First-principles data

According to DFT-r2SCAN, scheelite-type BiLiF4 has a ρ_calc of 6.22 g/cm3, a decomposition energy (negative if stable) of -1 meV/atom and a cohesive energy Ec of 4.03 eV atom⁻¹.

At the DFT-r2SCAN level, ZrNiIr (P63/mmc) shows a ρ_calc of 12.66 g/cm3, a decomposition energy (negative if stable) of -11 meV/atom, a cohesive energy Ec of 6.53 eV atom⁻¹ and a density of states at the Fermi level of 0.53 per eV per atom.

According to r²SCAN+U, double perovskite WFeCa2O6 (P21/c) has a ρ_calc of 5.85 g/cm3 and a decomposition energy (negative if stable) of -13 meV/atom.

At the r²SCAN+rVV10 level, BiMo2O10 (P21/m) shows a ρ_calc of 5.10 g/cm3, a decomposition energy (negative if stable) of 133 meV/atom and a cohesive energy Ec of 4.79 eV atom⁻¹.

At the DFT-r2SCAN level, Hg5Sr (C2/m) shows a ρ_calc of 11.43 g/cm3, a decomposition energy (negative if stable) of -7 meV/atom, a cohesive energy Ec of 1.02 eV atom⁻¹ and a density of states at the Fermi level of 0.37 per eV per atom.

At the r²SCAN+U level, V3CrO6 (P1) shows a ρ_calc of 4.98 g/cm3 and a decomposition energy (negative if stable) of 6 meV/atom.

According to r²SCAN+rVV10, Cd2CaSb2 (P-3m1) has a ρ_calc of 5.94 g/cm3, a decomposition energy (negative if stable) of -56 meV/atom and a cohesive energy Ec of 2.67 eV atom⁻¹.

At the r²SCAN+rVV10 level, RbSrF3 (rubidium strontium fluoride) (R3c) shows a ρ_calc of 3.83 g/cm3, a decomposition energy (negative if stable) of 58 meV/atom and a cohesive energy Ec of 4.77 eV atom⁻¹.

According to DFT-r2SCAN, BiZr5 (R32) has a ρ_calc of 7.84 g/cm3, a decomposition energy (negative if stable) of 88 meV/atom, a cohesive energy Ec of 5.25 eV atom⁻¹ and a density of states at the Fermi level of 0.90 per eV per atom.

According to DFT-r2SCAN, ordered MgTe0.75Se0.25 (Pmn21) has a ρ_calc of 3.65 g/cm3, a decomposition energy (negative if stable) of 7 meV/atom and a cohesive energy Ec of 3.18 eV atom⁻¹.

According to revTPSS, Hf3Si2 (P4/mbm) has a ρ_calc of 11.16 g/cm3 and a density of states at the Fermi level of 0.69 per eV per atom. When it is measured, the density is 10.92 g/cm³ (U3Si2 type).

According to DFT-r2SCAN, AlCo6Mn5 (Cmmm) has a ρ_calc of 7.95 g/cm3, a decomposition energy (negative if stable) of 50 meV/atom, a cohesive energy Ec of 4.20 eV atom⁻¹ and a density of states at the Fermi level of 0.58 per eV per atom.

At the DFT-r2SCAN level, Cu2Sr2Li (Cmmm) shows a ρ_calc of 3.64 g/cm3, a decomposition energy (negative if stable) of 43 meV/atom, a cohesive energy Ec of 2.61 eV atom⁻¹ and a density of states at the Fermi level of 0.55 per eV per atom.

According to DFT-r2SCAN, Fe2Y2Cl (P63/mmc) has a ρ_calc of 5.21 g/cm3, a decomposition energy (negative if stable) of 70 meV/atom, a cohesive energy Ec of 4.44 eV atom⁻¹ and a density of states at the Fermi level of 0.38 per eV per atom.

At the r²SCAN+rVV10 level, Cu2MgSnTe4 (I-4) shows a ρ_calc of 5.48 g/cm3 and a cohesive energy Ec of 3.28 eV atom⁻¹.

At the DFT-r2SCAN level, CaB2C6 (Cmmm) shows a ρ_calc of 2.15 g/cm3, a decomposition energy (negative if stable) of 26 meV/atom, a cohesive energy Ec of 6.91 eV atom⁻¹ and a density of states at the Fermi level of 0.00 per eV per atom.

At the DFT-r2SCAN level, BeCdGe2N4 (I-4) shows a ρ_calc of 6.03 g/cm3, a decomposition energy (negative if stable) of 133 meV/atom and a cohesive energy Ec of 4.27 eV atom⁻¹.

At the DFT-r2SCAN level, ThCr2Si2-type Co2ScSi2 shows a ρ_calc of 5.43 g/cm3, a decomposition energy (negative if stable) of -58 meV/atom, a cohesive energy Ec of 5.27 eV atom⁻¹ and a density of states at the Fermi level of 0.42 per eV per atom.

According to DFT-r2SCAN, ZrTi2N3 (Immm) has a ρ_calc of 6.08 g/cm3, a decomposition energy (negative if stable) of 61 meV/atom, a cohesive energy Ec of 6.79 eV atom⁻¹ and a density of states at the Fermi level of 0.40 per eV per atom.

At the DFT-r2SCAN level, Mg6Ge2Si (Immm) shows a ρ_calc of 2.75 g/cm3, a decomposition energy (negative if stable) of 0 meV/atom and a cohesive energy Ec of 2.82 eV atom⁻¹.

According to DFT-r2SCAN, BaSr2O3 (Fddd) has a ρ_calc of 5.39 g/cm3, a decomposition energy (negative if stable) of 22 meV/atom and a cohesive energy Ec of 5.24 eV atom⁻¹.

At the r²SCAN+rVV10 level, In2Mg2Te5 (P-3m1) shows a ρ_calc of 5.24 g/cm3, a decomposition energy (negative if stable) of 20 meV/atom and a cohesive energy Ec of 3.06 eV atom⁻¹.

At the DFT-r2SCAN level, NdSb (Fm-3m) shows a ρ_calc of 6.74 g/cm3, a decomposition energy (negative if stable) of -279 meV/atom and a density of states at the Fermi level of 0.11 per eV per atom.

At the vdW-DF-cx level, NdRuCl (P-3m1) shows a ρ_calc of 6.04 g/cm3, a decomposition energy (negative if stable) of 79 meV/atom and a density of states at the Fermi level of 0.75 per eV per atom.

According to DFT-PBEsol, 211 MAX phase chromium aluminium carbide has a ρ_calc of 5.51 g/cm3, a decomposition energy (negative if stable) of -48 meV/atom and a density of states at the Fermi level of 0.73 per eV per atom. Experimentally, it has a density of 5.24 g/cm³ (theoretical (X-ray) density).

According to DFT-r2SCAN, ZnBeSi2P4 (I-42m) has a ρ_calc of 2.99 g/cm3, a decomposition energy (negative if stable) of 29 meV/atom and a cohesive energy Ec of 3.92 eV atom⁻¹.

According to DFT-r2SCAN, FeTi3As2 (P-4m2) has a ρ_calc of 6.40 g/cm3, a decomposition energy (negative if stable) of 45 meV/atom, a cohesive energy Ec of 4.88 eV atom⁻¹ and a density of states at the Fermi level of 0.58 per eV per atom.

At the r²SCAN+rVV10 level, PbFCl-type gadolinium oxide chloride shows a ρ_calc of 6.73 g/cm3, a decomposition energy (negative if stable) of -174 meV/atom and a cohesive energy Ec of 6.28 eV atom⁻¹.